With LDA, we obtain for Hf3SnO8 (space group Amm2) a maximum first-shell bond length around tin of 2.053 Å.
With r2SCAN, we obtain for SnGeSi10 (space group Cm) (-3% biaxial strain in the (100) plane) a maximum first-shell bond length around tin of 2.531 Å and a strain component in the direction normal to (100) of 1.322 %.
With PBEsol, we obtain for ordered Sn0.5Ge0.5 (space group C2/m, no. 12) (under biaxial strain of +1.5% in the (010) plane) a maximum first-shell bond length around tin of 3.425 Å and a strain component in the direction normal to (010) of -0.730 %.
Calculations on ordered Sn0.75Ge0.25O2 (space group C2/m, no. 12) (under biaxial strain of +1.5% in the (001) plane) with PBEsol yield a maximum first-shell bond length around tin of 2.104 Å and a strain component in the direction normal to (001) of -1.835 %.
With PBE, we obtain for BaPbSn2O6 (space group Pmm2) (at 4 GPa) a maximum first-shell bond length around tin of 2.095 Å and a volume change of -2.959 %.
With rev-vdW-DF2, we obtain for SnGeSeTe (space group Pmn21) (+2% uniaxial strain along [001]) a maximum first-shell bond length around tin of 2.838 Å and a mean strain normal to the load axis of -0.643 %.
With PBE, we obtain for Sn3Ni3Sb (space group Cm, no. 8) (under biaxial strain of +1% in the (100) plane) a maximum first-shell bond length around tin of 3.025 Å and a strain component in the direction normal to (100) of -0.992 %.
Calculations on TiSnS4 (space group Imma) (-3% biaxial strain in the (001) plane) with PBE yield a maximum first-shell bond length around tin of 2.657 Å and a strain component in the direction normal to (001) of 2.624 %.